formula  space group  system  theory  largest shift of a host atom [Å]
hexagonal diamond silicon  #194  point defect H_i×, 36-atom cell  GGA-PBEsol  0.436
NiSbSe4  #10  point defect Sb_i×, 24-atom cell  GGA-PBEsol  2.607
ordered Mg0.4Zn0.6O  #160  point defect Mg_i×, 30-atom cell  GGA-PBE  0.821
rock-salt TiN  Fm-3m  neutral H interstitial, 32-atom cell  r²SCAN  0.125
θ-Al2Cu  -  point defect N_i×, 24-atom cell  r²SCAN  0.127
t-tellurium  -  point defect H_i×, 27-atom cell  PBE+D3(BJ)  0.444
germanium-IV  -  point defect Ar_i×, 32-atom cell  r²SCAN  1.537
InGa5PAs5  #156  point defect Cu_i×, 36-atom cell  GGA-PBEsol  0.122
zinc blende cadmium telluride  #216  point defect H_i×, 32-atom cell  GGA-PBE  0.626
RbKRhF6  #216  point defect F_i×, 36-atom cell  GGA-PBEsol  0.551
InGaNAs  #160  point defect Ga_i×, under -1% of biaxial strain in the (0001) plane (on the ordered crystal's own axes), 28-atom cell  GGA-PBE  0.210
Zr3Si3N8  #146  point defect N_i×, 28-atom cell  r²SCAN  0.277